HSE gives C_P in Ir1 P1 Te1 (P21/c, No. 14) (on 1 of 8 sublattice sites) a calculated largest eigenvalue gap in the neighborhood of the Fermi level of 0.910 eV and a calculated gap between the highest occupied and lowest unoccupied levels of 0.000 eV. CAM-B3LYP gives V_Te^× (site 3 of 4) in Cd3 Mg1 Se2 Te2 (P3m1, No. 156) (48-atom supercell) a calculated largest eigenvalue gap in the neighborhood of the Fermi level of 3.162 eV and a calculated gap between the highest occupied and lowest unoccupied levels of 3.162 eV. GGA-PBEsol gives Au_Ag in cesium potassium silver antimonide (Cs3KAg2Sb2) (Pm, No. 6) (on 1 of 8 sublattice sites) a calculated largest eigenvalue gap in the neighborhood of the Fermi level of 1.051 eV and a calculated gap between the highest occupied and lowest unoccupied levels of 1.051 eV. r²SCAN predicts that a two-dimensional structure of Cl1 Cr1 O1 has a calculated largest eigenvalue gap in the neighborhood of the Fermi level of 1.530 eV and a calculated gap between the highest occupied and lowest unoccupied levels of 1.530 eV. HSE gives Al1 B6 N4 P3 (R3m, No. 160) a calculated largest eigenvalue gap in the neighborhood of the Fermi level of 0.616 eV and a calculated gap between the highest occupied and lowest unoccupied levels of 0.616 eV. GGA-PBEsol gives Ni_Si (site 2 of 2) in 4H-SiC (on 1 of 16 sublattice sites) (remark: doubtful: the moment doesn't fit the electron count, so bands are partly filled on this k-mesh) a calculated largest eigenvalue gap in the neighborhood of the Fermi level of 0.674 eV and a calculated gap between the highest occupied and lowest unoccupied levels of 0.000 eV. As measured, undoped SiC (4H, P63mc) has a band gap of 3.2 eV (298 K). GW (G0W0 from r2SCAN) predicts that CuCrO2 (C2/m) has a calculated largest eigenvalue gap in the neighborhood of the Fermi level of 2.801 eV and a calculated gap between the highest occupied and lowest unoccupied levels of 2.801 eV. In experiments on CuCrO2 (R-3m), the band gap is 3.2 eV. r²SCAN predicts that Zn_Ga (site 2 of 2) in calcium gallium oxide (CaGa4O7) (C2/c, No. 15) (on 1 of 8 sublattice sites) has a calculated largest eigenvalue gap in the neighborhood of the Fermi level of 3.150 eV and a calculated gap between the highest occupied and lowest unoccupied levels of 0.086 eV. DD-PBE0 gives Co_Ag in sodium yttrium silver selenide (NaY2AgSe4) (P2/m, No. 10) (on 1 of 4 sublattice sites) a calculated largest eigenvalue gap in the neighborhood of the Fermi level of 2.289 eV, a calculated gap between the highest occupied and lowest unoccupied levels of 2.289 eV, a net μ_spin per cell of 2 μB and a highest spin moment of any atom of 1.927 μB. DD-r2SCANH gives Si_Ge (site 5 of 6) in Ge1 S2 (Pc, No. 7) (on 1 of 12 sublattice sites) a calculated largest eigenvalue gap in the neighborhood of the Fermi level of 4.203 eV and a calculated gap between the highest occupied and lowest unoccupied levels of 4.203 eV. Experiment gives undoped Ge1 S2 (amorphous, glass) an optical gap of 3.2 eV (approximate). r2SCANh predicts that barium lead hafnium oxide (BaPbHf2O6) (Amm2, No. 38) has a calculated largest eigenvalue gap in the neighborhood of the Fermi level of 4.974 eV and a calculated gap between the highest occupied and lowest unoccupied levels of 4.974 eV. r2SCAN0 gives V_Li^× in rubidium lithium chloride (RbLiCl2) (Cmcm, No. 63) (48-atom supercell) a calculated largest eigenvalue gap in the neighborhood of the Fermi level of 4.745 eV, a calculated gap between the highest occupied and lowest unoccupied levels of 2.682 eV, a net μ_spin per cell of 1 μB and a highest spin moment of any atom of 0.389 μB. HSEsol gives indium aluminum arsenide (In2Al3As5) (Cm, No. 8) a calculated largest eigenvalue gap in the neighborhood of the Fermi level of 1.701 eV and a calculated gap between the highest occupied and lowest unoccupied levels of 1.701 eV. TASK gives Br substituting for S (site 2 of 2) in Tl3BS3 (P21/m) (1 in 12) a calculated largest eigenvalue gap in the neighborhood of the Fermi level of 2.179 eV and a calculated gap between the highest occupied and lowest unoccupied levels of 0.000 eV. r²SCAN gives Ag_Al (6-fold site) in theta-Al2O3 (on 1 of 12 sublattice sites) a calculated largest eigenvalue gap in the neighborhood of the Fermi level of 3.624 eV and a calculated gap between the highest occupied and lowest unoccupied levels of 0.985 eV. In the lab, undoped Al2O3 (θ, C2/m) shows a band gap of 7.4 eV. HSE predicts that a neutral B vacancy in Ga2Al3BAs6 (Cm) (72-atom cell) has a calculated largest eigenvalue gap in the neighborhood of the Fermi level of 1.172 eV and a calculated gap between the highest occupied and lowest unoccupied levels of 0.000 eV. PBE0+SOC predicts that hafnium rhodium boride (HfRh3B) (Pm-3m, No. 221) has a calculated largest eigenvalue gap in the neighborhood of the Fermi level of 0.678 eV and a calculated gap between the highest occupied and lowest unoccupied levels of 0.678 eV. HSE gives V_Pb^× (site 2 of 2) in lead tin sulfide (Pb3Sn2S5) (Immm, No. 71) (30-atom supercell) a calculated largest eigenvalue gap in the neighborhood of the Fermi level of 0.687 eV and a calculated gap between the highest occupied and lowest unoccupied levels of 0.687 eV. DD-PBE0 predicts that Sb_As (site 2 of 2) in orpiment (As2S3) (P21/c, No. 14) (on 1 of 16 sublattice sites) has a calculated largest eigenvalue gap in the neighborhood of the Fermi level of 2.657 eV and a calculated gap between the highest occupied and lowest unoccupied levels of 2.657 eV. Experiment gives undoped As2S3 (monoclinic, P21/c) a band gap of 2.5 eV. HSE predicts that ilmenite-type CuVO3 (R-3, No. 148) has a calculated largest eigenvalue gap in the neighborhood of the Fermi level of 1.431 eV and a calculated gap between the highest occupied and lowest unoccupied levels of 1.431 eV. r2SCAN+rVV10 predicts that rubidium potassium zinc germanide (Rb3KZn2Ge2) (Pm, No. 6) has a calculated largest eigenvalue gap in the neighborhood of the Fermi level of 0.628 eV and a calculated gap between the highest occupied and lowest unoccupied levels of 0.628 eV. M08-HX predicts that Cu_Au in lithium gold phosphide (LiAuP2) (Cc, No. 9) (on 1 of 10 sublattice sites) has a calculated largest eigenvalue gap in the neighborhood of the Fermi level of 2.570 eV and a calculated gap between the highest occupied and lowest unoccupied levels of 2.570 eV. LAK predicts that barium hafnium oxide (Ba3Hf2O7) (I4/mmm, No. 139) has a calculated largest eigenvalue gap in the neighborhood of the Fermi level of 4.219 eV and a calculated gap between the highest occupied and lowest unoccupied levels of 4.219 eV. r²SCAN predicts that As_Se (4-fold site) in copper bismuth selenide (CuBiSe2) (Pnma, No. 62) (on 1 of 16 sublattice sites) has a calculated largest eigenvalue gap in the neighborhood of the Fermi level of 0.315 eV and a calculated gap between the highest occupied and lowest unoccupied levels of 0.000 eV. r2SCAN+D4 predicts that Cd5 Se3 Te3 Zn1 (P3m1, No. 156) has a calculated largest eigenvalue gap in the neighborhood of the Fermi level of 0.739 eV and a calculated gap between the highest occupied and lowest unoccupied levels of 0.739 eV. evGW0@PBEsol gives AgNCO (P21/m) a calculated largest eigenvalue gap in the neighborhood of the Fermi level of 3.753 eV and a calculated gap between the highest occupied and lowest unoccupied levels of 3.753 eV. HSE gives Na_Pb (6-fold site) in minium (Pb3O4) (on 1 of 12 sublattice sites) a calculated largest eigenvalue gap in the neighborhood of the Fermi level of 1.544 eV and a calculated gap between the highest occupied and lowest unoccupied levels of 0.000 eV. In experiments on undoped Pb3O4 (red lead, P42/mbc), the band gap is 2.14 eV. r2SCAN+D3(BJ) predicts that Ba substituting for La in NaLa2RuO6 (P21/c) (1 in 8) (remark: not the ground state) has a calculated largest eigenvalue gap in the neighborhood of the Fermi level of 0.954 eV and a calculated gap between the highest occupied and lowest unoccupied levels of 0.000 eV. MS-B86bl predicts that Cd_Sn in calcium tin oxide (Ca2SnO4) (Pbam, No. 55) (on 1 of 4 sublattice sites) has a calculated largest eigenvalue gap in the neighborhood of the Fermi level of 2.220 eV and a calculated gap between the highest occupied and lowest unoccupied levels of 0.139 eV. As measured, undoped Ca2SnO4 (Pbam) has a band gap of 5.05 eV. HSE gives a neutral Li interstitial in Y6UO12 (R-3) (38-atom cell) a calculated largest eigenvalue gap in the neighborhood of the Fermi level of 1.786 eV, a calculated gap between the highest occupied and lowest unoccupied levels of 1.251 eV, a net μ_spin per cell of 1 μB and a highest spin moment of any atom of 0.537 μB. HSE06+D3(BJ) predicts that Br1 Cu1 H6 N2 (C2/c, No. 15) has a calculated largest eigenvalue gap in the neighborhood of the Fermi level of 3.573 eV and a calculated gap between the highest occupied and lowest unoccupied levels of 3.573 eV. r2SCAN+rVV10 gives Al5 As3 Ga2 P4 (R3m, No. 160) a calculated largest eigenvalue gap in the neighborhood of the Fermi level of 1.446 eV and a calculated gap between the highest occupied and lowest unoccupied levels of 1.446 eV.